DFT results

1. loss of one Cl atom from adsorbed BH2Cl to the Mo(111) surface, leaving BH2* and Cl*: rev-vdW-DF2 (remark: this method missed its lab check) activation barrier from the adsorbed reactant 0.02 eV, energy of the transition state relative to the gas-phase reactant -2.54 eV
2. WC (P-6m2), neutral C vacancy: r2SCAN (remark: not checked against measurements) formation energy (against diamond) 2.63 eV